Simulation summary

Within PET-OMat-S (machine-learned potential), In substituting for Cd in zinc-blende CdSe (F-43m) (1 in 16) is found to have a ΔE_sub of 0.32 eV. Within PET-OMAD-S (machine-learned potential), As substituting for Te (6-fold site) in Sn2GeSeTe2 (P3m1) (1 in 8) is found to have a ΔE_sub of 0.48 eV.